Compound; Symmetry; Theory; Result
ErPtAl; Pnma, no. 62; r2SCAN; DOS at EF with SOC 0.41 per eV per atom
La₃Cu₉In₂; Immm, no. 71; r2SCAN; "width of the hyperbolic frequency range 0.00 eV; mean imaginary part of the interband dielectric function from 800 to 2500 nm 48"